In1 La2 N5 Sc2 (space group No. 12)
functional: DFT-r2SCAN
effective mass of electrons: 0.39 m_0

Y2ScInN4 (space group P2/m)
functional: DFT (LDA)
effective mass of electrons: 0.25 m_0